compound, space group, functional, result
PbCaSiO5, No. 15, r²SCAN, n-type DOS effective mass 0.54 m₀; N_c at 300 K 1e+19 per cm³; energy separation to the next conduction band 2.09 eV; valence-band hole effective mass 2.2 m₀; m_dh* 5.9 m₀; effective density of states at the valence band edge at 300 K 3.6e+20 per cm³
Mg2BaRb3H9, No. 164, r²SCAN, n-type DOS effective mass 1.3 m₀; N_c at 300 K 3.7e+19 per cm³; energy separation to the next conduction band 0.88 eV; valence-band hole effective mass 0.91 m₀; m_dh* 3.0 m₀; effective density of states at the valence band edge at 300 K 1.3e+20 per cm³
K2HgBrCl3, R-3m, r2SCAN+rVV10, n-type DOS effective mass 0.48 m₀; N_c at 300 K 8.4e+18 per cm³; energy separation to the next conduction band 0.53 eV; valence-band hole effective mass 3.9 m₀; m_dh* 5.6 m₀; effective density of states at the valence band edge at 300 K 3.3e+20 per cm³
CaMgNiF6, P-31c, r2SCAN+U, n-type DOS effective mass 31 m₀; N_c at 300 K 4.4e+21 per cm³; E(next same-spin CB) − E(lowest CB) 0.00 eV; absolute energy difference between the majority- and minority-spin conduction band edges 0.81 eV; valence-band hole effective mass 43 m₀; m_dh* 29 m₀